Simulation summary

crystal & space group & system & theory & result \\
\hline
Al3V3As8 & R3 & - & DFT-PBEsol & D(E) averaged from about 0.4 eV below to about 0.4 eV above E_F 0.534 states/eV per atom; spin polarization around the Fermi energy 73.08 %; maximum site-projected spin moment 2.223 μB \\
InAl2GaN3Sb & P1 & - & vdW-DF-cx & D(E) averaged from about 0.4 eV below to about 0.4 eV above E_F 0.143 states/eV per atom \\
CrZr4NbN6 & P-3m1 & on the lattice of CrTi4NbN6 & optB86b-vdW & D(E) averaged from about 0.4 eV below to about 0.4 eV above E_F 0.306 states/eV per atom; spin polarization around the Fermi energy -0.46 %; maximum site-projected spin moment 1.757 μB \\
Mo3ReS8 & P-6m2 & at 6 GPa & r²SCAN+D3(BJ)-ATM & D(E) averaged from about 0.4 eV below to about 0.4 eV above E_F 0.237 states/eV per atom \\
ordered Hf1.5Zr0.5Mo0.5W0.5N3 & R3 & - & DFT-PBEsol & D(E) averaged from about 0.4 eV below to about 0.4 eV above E_F 0.399 states/eV per atom \\
Mn5CdSe & P4/mmm & - & WC & D(E) averaged from about 0.4 eV below to about 0.4 eV above E_F 0.801 states/eV per atom; maximum site-projected spin moment 3.054 μB \\
GeTaCSn & P3m1 & 2 GPa & DFT-PBE & D(E) averaged from about 0.4 eV below to about 0.4 eV above E_F 0.470 states/eV per atom \\
V6O13 (hexavanadium tridecaoxide) & C2/m & (001) in-plane biaxial strain of -0.5% & DFT-PBE & D(E) averaged from about 0.4 eV below to about 0.4 eV above E_F 0.318 states/eV per atom; spin polarization around the Fermi energy 64.20 %; maximum site-projected spin moment 0.731 μB; ΔE vs. the undeformed cell 0.685 meV per atom; mean biaxial stress (tension positive) -1.871 GPa \\
TaVN2 & P-6 & applied [1-100]–[11-20] shear of +3.6% & optB88-vdW & D(E) averaged from about 0.4 eV below to about 0.4 eV above E_F 0.231 states/eV per atom \\
RhPtNi3Al10 & Pm & - & DFT-PBEsol & D(E) averaged from about 0.4 eV below to about 0.4 eV above E_F 0.401 states/eV per atom \\
Ti3Rh5 & Pbam & applied [100]–[001] shear of +3.38% & DFT (LDA) & D(E) averaged from about 0.4 eV below to about 0.4 eV above E_F 0.524 states/eV per atom \\
HfTaN2 & Amm2 & uniaxial strain ∥ [001]: +3% & DFT-r2SCAN & D(E) averaged from about 0.4 eV below to about 0.4 eV above E_F 0.304 states/eV per atom; ΔE vs. the undeformed cell 15.12 meV per atom; uniaxial stress σ (positive in tension) 14.46 GPa \\
TaMo3S5Te3 & Pm & uniaxial strain ∥ [100]: +2.4% & PBE+D3(BJ) & D(E) averaged from about 0.4 eV below to about 0.4 eV above E_F 0.294 states/eV per atom; ΔE vs. the undeformed cell 4.812 meV per atom; uniaxial stress σ (positive in tension) 3.384 GPa \\
PdReS4 & Imma & - & DFT-PBEsol & D(E) averaged from about 0.4 eV below to about 0.4 eV above E_F 0.588 states/eV per atom \\
TiCoNi3Si10 & R3m & - & AM05 & D(E) averaged from about 0.4 eV below to about 0.4 eV above E_F 0.301 states/eV per atom \\
Ru5CuAl6 & Cmmm & uniaxial strain ∥ [001]: -3.6% & PW91 & D(E) averaged from about 0.4 eV below to about 0.4 eV above E_F 0.493 states/eV per atom \\